First-principles data

[PBE] Cu4Zn (#87), (110) face, 8.2 Å film: work function = 4.25 eV
[r2SCAN] BaSr3Zr2Sn2O12 (#107): mean electron effective mass = 0.33 m_e
[PBEsol] wurtzite HgTe (P63mc), (10-10) surface, 15.9 Å film: mean distance to the nearest neighbour = 2.784 Å, distance between the film's outermost nuclei = 13.76 Å, shortest distance between two atoms = 2.710 Å
[PBEsol] B20 cobalt monosilicide, (001) face, 11.0 Å film: surface energy = 2.25 J/m2
[PBE] SrAg2Si2 (#139): formation energy = -0.30 eV/atom
[PBEsol] TeSe (#5): theoretical band gap = 0.37 eV; vs measured: Se0.5Te0.5 (alloy, P3121): optical gap = 0.75 eV (approximate, nominal composition, optical absorption)
[LDA] TlGaSeTe (#164), free-standing 2D crystal, 3 layers (remark: doubtful): work function = 5.03 eV
[MACE-MPA-0 (machine-learned potential)] W2Co2BP (Pmn21), (010) surface, 11.7 Å film: surface energy = 2.67 J/m2
[PBE0@PBE] CdB2ZrO6 (#148), Ge_B, 1 in 8: theoretical widest gap near the Fermi level = 2.570 eV, theoretical gap between filled and empty levels = 2.332 eV, net spin moment of the cell = 1 μB, largest spin moment on one atom = 0.213 μB
[SevenNet-l3i5 (machine-learned potential)] TiFeSb4 (#97) (remark: without LO-TO splitting): highest zone-center phonon frequency = 234 cm-1
[r2SCAN] YLuO3 (#155): volume = 14.1 Å³/atom
[optB88-vdW] Sn3SiGe (#6): theoretical band gap = 0.00 eV
[SevenNet-0 (machine-learned potential)] Sn2GeSiO8 (#35), neutral Va_O (site 4 of 4), 24-atom cell, from the pure elements: formation energy = 3.82 eV
[SevenNet-l3i5 (machine-learned potential)] Hf5N5O2 (C2/m): volume = 11.7 Å³/atom
[r2SCAN] alpha-iron: density of states within about 0.4 eV of the Fermi level = 0.622 states/eV per atom, spin polarisation near the Fermi level = -62.96 %, largest spin moment on one atom = 2.800 μB; vs measured: ordered moment = 2.22 μB (bcc, for Fe, polarised neutron diffraction)
[r2SCAN] NaKCl2 (P4/mmm), Se substituting for Cl (next to 2 K and 4 Na), 1 in 16: net spin moment of the cell = 0.999 μB, largest spin moment on one atom = 0.526 μB